trigonal LiTlOsBr₆ (space group P3̄1c) / r2SCAN+rVV10 / nearest neighbours (Os–Br) 2.49 Å / nearest neighbours (Li–Br) 2.67 Å / nearest neighbours (Tl–Br) 3.19 Å